Calculated properties

CaCo2Zn (space group R3m)
functional: DFT-r2SCAN
intensity reflection coefficient at 450 nm: 51 %
intensity reflection coefficient at 550 nm: 51 %
intensity reflection coefficient at 633 nm: 47 %
intensity reflection coefficient at 650 nm: 47 %

MnIrZn2 (space group I4/mmm)
functional: DFT-r2SCAN
intensity reflection coefficient at 450 nm: 57 %
intensity reflection coefficient at 550 nm: 51 %
intensity reflection coefficient at 633 nm: 48 %
intensity reflection coefficient at 650 nm: 48 %

Al4NiPt3Sr2 (space group P-4m2)
functional: DFT-r2SCAN
intensity reflection coefficient at 450 nm: 60 %
intensity reflection coefficient at 550 nm: 65 %
intensity reflection coefficient at 633 nm: 65 %
intensity reflection coefficient at 650 nm: 64 %

Ir5La2Zn5 (space group Pmmm)
functional: DFT-r2SCAN
intensity reflection coefficient at 450 nm: 51 %
intensity reflection coefficient at 550 nm: 59 %
intensity reflection coefficient at 633 nm: 63 %
intensity reflection coefficient at 650 nm: 64 %

NiP2PdSr2 (space group P-6m2)
functional: DFT-r2SCAN
intensity reflection coefficient at 450 nm: 43 %
intensity reflection coefficient at 550 nm: 44 %
intensity reflection coefficient at 633 nm: 52 %
intensity reflection coefficient at 650 nm: 54 %

AuPtSr (space group Imma)
functional: DFT-r2SCAN
intensity reflection coefficient at 450 nm: 52 %
intensity reflection coefficient at 550 nm: 59 %
intensity reflection coefficient at 633 nm: 62 %
intensity reflection coefficient at 650 nm: 62 %

CoGaSn (space group F-43m)
functional: DFT-r2SCAN
intensity reflection coefficient at 450 nm: 57 %
intensity reflection coefficient at 550 nm: 49 %
intensity reflection coefficient at 633 nm: 45 %
intensity reflection coefficient at 650 nm: 45 %

Ca3Sc3Te8Y (space group R-3m)
functional: r²SCAN+rVV10
intensity reflection coefficient at 450 nm: 26 %
intensity reflection coefficient at 550 nm: 32 %
intensity reflection coefficient at 633 nm: 26 %
intensity reflection coefficient at 650 nm: 25 %

AlLaMgPt2 (space group I-4m2)
functional: DFT-r2SCAN
intensity reflection coefficient at 450 nm: 36 %
intensity reflection coefficient at 550 nm: 56 %
intensity reflection coefficient at 633 nm: 63 %
intensity reflection coefficient at 650 nm: 64 %

BeRu2V (space group P4/mmm)
functional: DFT-r2SCAN
intensity reflection coefficient at 450 nm: 63 %
intensity reflection coefficient at 550 nm: 60 %
intensity reflection coefficient at 633 nm: 58 %
intensity reflection coefficient at 650 nm: 58 %

RuY2 (space group I4/mcm)
functional: DFT-r2SCAN
intensity reflection coefficient at 450 nm: 54 %
intensity reflection coefficient at 550 nm: 54 %
intensity reflection coefficient at 633 nm: 48 %
intensity reflection coefficient at 650 nm: 48 %

Nb2WSeS5 (space group Cm)
functional: r²SCAN+rVV10
intensity reflection coefficient at 450 nm: 38 %
intensity reflection coefficient at 550 nm: 30 %
intensity reflection coefficient at 633 nm: 27 %
intensity reflection coefficient at 650 nm: 26 %

Rh2YZr (space group P4/mmm)
functional: DFT-r2SCAN
intensity reflection coefficient at 450 nm: 37 %
intensity reflection coefficient at 550 nm: 41 %
intensity reflection coefficient at 633 nm: 49 %
intensity reflection coefficient at 650 nm: 50 %

AlCaNi (space group Pnma)
functional: DFT-r2SCAN
intensity reflection coefficient at 450 nm: 61 %
intensity reflection coefficient at 550 nm: 60 %
intensity reflection coefficient at 633 nm: 58 %
intensity reflection coefficient at 650 nm: 59 %

CaMg12 (space group I4/mmm)
functional: DFT-r2SCAN
intensity reflection coefficient at 450 nm: 86 %
intensity reflection coefficient at 550 nm: 85 %
intensity reflection coefficient at 633 nm: 86 %
intensity reflection coefficient at 650 nm: 86 %

Cu14Se10Tl5 (space group C2/m)
functional: DFT-r2SCAN
intensity reflection coefficient at 450 nm: 37 %
intensity reflection coefficient at 550 nm: 37 %
intensity reflection coefficient at 633 nm: 37 %
intensity reflection coefficient at 650 nm: 38 %

Ge3La2PtRh4 (space group P-4m2)
functional: DFT-r2SCAN
intensity reflection coefficient at 450 nm: 46 %
intensity reflection coefficient at 550 nm: 52 %
intensity reflection coefficient at 633 nm: 56 %
intensity reflection coefficient at 650 nm: 57 %

Ag2Se6Sn3Y (space group C2/m)
functional: r²SCAN+rVV10
intensity reflection coefficient at 450 nm: 46 %
intensity reflection coefficient at 550 nm: 42 %
intensity reflection coefficient at 633 nm: 38 %
intensity reflection coefficient at 650 nm: 37 %

B2GaPt9Y3 (space group P-3m1)
functional: DFT-r2SCAN
intensity reflection coefficient at 450 nm: 50 %
intensity reflection coefficient at 550 nm: 57 %
intensity reflection coefficient at 633 nm: 57 %
intensity reflection coefficient at 650 nm: 56 %

Al5AuLaPt (space group Imm2)
functional: DFT-r2SCAN
intensity reflection coefficient at 450 nm: 61 %
intensity reflection coefficient at 550 nm: 59 %
intensity reflection coefficient at 633 nm: 57 %
intensity reflection coefficient at 650 nm: 56 %

InSn3Te4 (space group P4/mmm)
functional: r²SCAN+rVV10
intensity reflection coefficient at 450 nm: 67 %
intensity reflection coefficient at 550 nm: 69 %
intensity reflection coefficient at 633 nm: 70 %
intensity reflection coefficient at 650 nm: 70 %

Sr4As3 (space group I-43d)
functional: r²SCAN+rVV10
intensity reflection coefficient at 450 nm: 35 %
intensity reflection coefficient at 550 nm: 21 %
intensity reflection coefficient at 633 nm: 16 %
intensity reflection coefficient at 650 nm: 15 %

H3Hg2S2 (space group P1)
functional: r²SCAN+rVV10
intensity reflection coefficient at 450 nm: 24 %
intensity reflection coefficient at 550 nm: 21 %
intensity reflection coefficient at 633 nm: 23 %
intensity reflection coefficient at 650 nm: 27 %

Ga2NbV3 (space group C2/m)
functional: DFT-r2SCAN
intensity reflection coefficient at 450 nm: 54 %
intensity reflection coefficient at 550 nm: 54 %
intensity reflection coefficient at 633 nm: 54 %
intensity reflection coefficient at 650 nm: 55 %